Simulation summary

- unsupported 6-cation-layer (001) slab cleaved from ferroelectric o-Hf0.5Zr0.5O2 (Pca21), after uptake of 2 NH3 on each of the two surfaces of a 26 Å² cell, polar axis [001], Hf and Zr occupying alternate planes, face polarity assigned from the original cut: r²SCAN+rVV10 (remark: not checked against measurements; the film left that phase as it relaxed, and what it became depends on the search; sensitive to the arrangement of H) vacuum level offset ΔE_vac (positive polar face minus negative polar face) -0.01 eV